DFT results

Calculations on TaVSn2 in I4mm with r²SCAN+SOC (remark: doubtful: it includes the strain energy of another functional's geometry) yield an energy of mixing from VSn and TaSn in the I4/mmm structure of 17.06 meV/atom.